Computed values

| Formula | Symmetry | Case | Functional | Remark | Result |
|---|---|---|---|---|---|
| MoPtZn | #99 | - | r²SCAN+SOC | - | formation energy -0.21 eV/atom |
| B₂AsP | #8 | - | hybrid DFT (HSE06) | - | volume 12.5 Å³/atom |
| HfVSi2O7 | C2 | at 4.5 GPa | hybrid DFT (HSE06) | - | largest spin moment on one atom 2.412 μB |
| In₂Al₂AsBi₃ | #156 | keeping the In₂Al₂AsSb₃ lattice | DFT (r2SCAN) | - | mean distance to the nearest neighbour 2.636 Å; mean distance from the Bi site to its 4 nearest neighbours 2.745 Å |
| Mo₂Au | #69 | - | PET-OMat-S (machine-learned potential) | - | highest zone-centre vibration of the computed cell 206.8 cm⁻¹ |
| Ga₅AlN₄P₂ | #156 | - | SCAN | - | density of states within about 0.4 eV of the Fermi level 0.048 states/eV per atom |
| Y₂BiSbSe₆ | #6 | keeping the Y₂BiSbS₆ lattice | WC | - | calculated smallest direct gap 0.712 eV |
| Ti₃Cu₃SiGe₂ | #189 | - | PET-OMat-S (machine-learned potential) | - | bulk modulus 132 GPa |
| Li₂Nb₂Se₃S | #156 | +3% strain along [11-20], no Poisson relaxation | LAK | - | calculated band gap 0.75 eV |
| Sc3N2 | P-3m1 | +0.5% biaxial strain in the (0001) plane | DFT (PBEsol) | - | volume 13.9 Å³/atom |
| BaZrN₂ | #129 | at p = 4 GPa | BLYP | - | volume 18.4 Å³/atom |
| ordered Sn₀.₅Ge₁.₅Pb₃ | #119 | - | DFT (PBEsol) | without LO-TO splitting | highest zone-center phonon frequency 179 cm-1 |
| CaLa₂InN | #123 | - | MS-B86bl | - | formation energy -0.82 eV/atom |
| CdLa₂PbO₆ | #146 | - | DFT-LDA | - | mean electron effective mass 0.54 m_e |
| SnTi₂O | #65 | - | MACE-MPA-0 (machine-learned potential) | - | lowest optical phonon at the zone centre (negative if imaginary) 23.36 cm⁻¹ |
| Zr₂Ag₃ | #129 | (100) plane strained biaxially by +2% | PET-MAD-S 1.6 (machine-learned potential) | - | energy relative to the unstrained cell 1.347 meV/atom; mean in-plane stress, positive in tension 0.437 GPa |